cubic cobalt monoaluminide (Pm-3m, cubic), randomly placed interstitial C atoms, 2.8 per 100 lattice sites, begun with parallel moments
functional: r2SCAN on PBEsol geometries
remark: some moments ended antiparallel, which may not be the lowest order; this functional tends to overestimate metals' moments
average magnitude of the atomic magnetic moments: 0.22 μB
max. abs. site magnetic moment: 1.11 μB

cubic cobalt monosilicide (P2_13, cubic), randomly placed interstitial N atoms, 6.2 per 100 lattice sites, begun with parallel moments
functional: LDA on PBEsol geometries
average magnitude of the atomic magnetic moments: 0.00 μB
max. abs. site magnetic moment: 0.00 μB